DFT results

Calculations on ordered Sr0.5Ca1.5P in R-3m, No. 166 with HSE06+D3(BJ) yield a bulk modulus of 22 GPa.
With PBEsol, we obtain for SrCuAgGeS3Se in P1 a bulk modulus of 51 GPa.
With PET-OMat-S (machine-learned potential), we obtain for In2Ga2N3Sb in Pm, No. 6 a bulk modulus of 89 GPa.
Calculations on La2ScSn2 in Immm, No. 71 with PBEsol yield a bulk modulus of 62 GPa.
With PBEsol, we obtain for Mg3AuAg2 in P4/mmm, No. 123 a bulk modulus of 79 GPa.
With PBEsol, we obtain for LiZn2ScSe4 in I-42m, No. 121 a bulk modulus of 48 GPa.
Calculations on YInS2 in P63/mmc with PBEsol yield a bulk modulus of 48 GPa.
With PET-MAD-S 1.6 (machine-learned potential), we obtain for ordered NaInS1.5Se0.5 in C2, No. 5 a bulk modulus of 31 GPa.
Calculations on rock-salt GaP in Fm-3m with PBEsol yield a bulk modulus of 100 GPa. Experimentally, GaP (zincblende, F-43m) has a bulk modulus of 88 GPa.
With HSE06, we obtain for KSeO2H in P21/m a bulk modulus of 12 GPa.
Calculations on K2HgTe in Fm-3m, No. 225 with PBEsol yield a bulk modulus of 17 GPa.
Calculations on Sc2SbSe in P4/mmm with PET-OMAD-S (machine-learned potential) yield a bulk modulus of 78 GPa.
Calculations on Hf3TiCN3 in Pm-3m, No. 221 with PBEsol yield a bulk modulus of 274 GPa.
With PET-OMat-S (machine-learned potential), we obtain for VRh in P2/m a bulk modulus of 219 GPa.
Calculations on HfTi2In in P4/mmm, No. 123 with PBEsol yield a bulk modulus of 115 GPa.
Calculations on ordered Hf0.5Ti0.5GeO4 in Cmm2, No. 35 with r²SCAN yield a bulk modulus of 237 GPa.
Calculations on Ti2Ni2Ga in Cmmm, No. 65 with PBEsol yield a bulk modulus of 134 GPa.
Calculations on ordered La2Se0.75S2.25 in Pm, No. 6 with PBEsol yield a bulk modulus of 75 GPa.
With PET-OMat-S (machine-learned potential), we obtain for TaRh2Ru in P4/mmm, No. 123 a bulk modulus of 256 GPa.
Calculations on AuGaS2 in Cc, No. 9 with r²SCAN yield a bulk modulus of 32 GPa.
With PBEsol, we obtain for Ta2Ru3Al in Cmmm, No. 65 a bulk modulus of 259 GPa.
Calculations on BeMg3SeTe3 in Cm, No. 8 with PBEsol yield a bulk modulus of 42 GPa.
Calculations on B2 PdCu in Pm-3m with PBEsol yield a bulk modulus of 187 GPa.
Calculations on PbSnSSe in R3m with PBEsol yield a bulk modulus of 57 GPa.
Calculations on SnSi7Ge2 in Cm with PBEsol yield a bulk modulus of 81 GPa.
With PBEsol, we obtain for Sr2Pd3Ge in R-3m a bulk modulus of 89 GPa.
Calculations on PtIr2Cu in P4/mmm, No. 123 with HSEsol yield a bulk modulus of 299 GPa.
With PET-OMat-S (machine-learned potential), we obtain for ZrPtCoZn in I-4m2 a bulk modulus of 156 GPa.
Calculations on V2W in C2/m, No. 12 with PBEsol yield a bulk modulus of 235 GPa.
With rVV10, we obtain for FeGeO3 in Pmma, No. 51 a bulk modulus of 71 GPa. In experiments on FeGeO3 (phase not stated), the bulk modulus is 90 GPa.
Calculations on CaCsSCl in R3m with LDA yield a bulk modulus of 38 GPa.
Calculations on Ca4Ru3IrGa2Si2 in Fmm2 with PBEsol yield a bulk modulus of 62 GPa.